Calculated properties

Calculations on the (001) facet of SnThNSeI in P4/nmm with r2SCAN meta-GGA yield a γ_surf of 0.03 J m-2.